Compound	Case	Method	Remark	Minimum energy thermochemically required for the reaction at 0 K [eV]
the gas-phase dissociative electron attachment e⁻ + GaH(AsH3) → Ga(AsH3) + H⁻	-	CCSD(T)//ωB97X-D3(BJ)	not checked against measurements	2.12
formation of the CO⁺/Pt(CO)2(PH3)⁻ ion pair in electron collisions with free Pt(CO)3(PH3) molecules	-	PBE0-D3(BJ)//ωB97X-D3(BJ)	not checked against measurements	13.97
the gas-phase ion-pair formation e⁻ + ZrF3(OH) → ZrF2(OH)⁺ + F⁻ + e⁻	-	r²SCAN-D4//ωB97X-D3(BJ)	not checked against measurements	10.70
the gas-phase ion-pair formation e⁻ + CH2CHO → C2H3⁺ + O⁻ + e⁻	parent molecule: vinoxy radical	PBE0-D3(BJ)//ωB97X-D3(BJ)	not checked against measurements	12.84
gas-phase ion-pair formation e⁻ + Mn(MeCp)(CO)3 → Mn(MeCp)(CO)2⁻ + CO⁺ + e⁻	-	ωB97M-V//ωB97X-D3(BJ)	not checked against measurements; the double hybrid and the other functionals disagree	14.87
gas-phase dissociative ionization e⁻ + Zn(acac)2 → Zn(acac) + acac⁺ (rearranged) + 2 e⁻	acac: acetylacetonato	ωB97M-V//ωB97X-D3(BJ)	not checked against measurements	12.56
the gas-phase dissociative ionization e⁻ + YCl3(PH3) → YCl2(PH3) + Cl⁺ + 2 e⁻	-	CCSD(T)//ωB97X-D3(BJ)	not checked against measurements	18.74
the gas-phase dissociative electron attachment e⁻ + AgH → Ag + H⁻	-	PBE0-D3(BJ)//ωB97X-D3(BJ)	not checked against measurements	1.58
the gas-phase ion-pair formation e⁻ + AlH(NH2) → Al(NH2)⁺ + H⁻ + e⁻	-	ωB97M-V//ωB97X-D3(BJ)	not checked against measurements	9.33
gas-phase dissociative ionization e⁻ + ZnEt2 → ZnEt⁺ + C2H5 + 2 e⁻	-	r²SCAN-D4//ωB97X-D3(BJ)	not checked against measurements	9.64
dissociative electron attachment to gas-phase PdF2 yielding F⁻ and PdF	-	ωB97M-V//ωB97X-D3(BJ)	not checked against measurements; a ground state's spin is unsure	-0.40
cleavage of the SbH2–vinyl bond upon electron attachment to the isolated molecule to give the SbH2⁻ anion and C2H3	-	CCSD(T)//ωB97X-D3(BJ)	not checked against measurements	1.38
gas-phase dissociative ionization e⁻ + RuCp(dmpd) → Ru(dmpd)⁺ + Cp + 2 e⁻	dmpd: 2,4-dimethylpentadienyl	r²SCAN-D4//ωB97X-D3(BJ)	not checked against measurements	10.75
gas-phase Cl⁺ formation via e⁻ + PbCl → Pb + Cl⁺ + 2e⁻	-	B2GP-PLYP-D3(BJ)//ωB97X-D3(BJ)	not checked against measurements; an atom's spin-orbit lowering may be too small	16.18
gas-phase dissociative ionization e⁻ + EtCOMe → CH3CH2C(O)CH2⁺ (rearranged) + H + 2 e⁻	parent molecule: 2-butanone	CCSD(T)//ωB97X-D3(BJ)	-	10.72
gas-phase dissociative ionization e⁻ + AlMeBr → AlMe + Br⁺ + 2 e⁻	-	B2GP-PLYP-D3(BJ)//ωB97X-D3(BJ)	not checked against measurements	14.63